formula, functional, shortest bond from adsorbate C to surface Mo [Å], shortest bond from adsorbate O to surface Mo [Å], longest C-C bond length within the adsorbate [Å], C-O bond length within the adsorbate [Å]
CCCCO/Mo(110), rev-vdW-DF2, 2.06, 2.15, 1.41, 1.30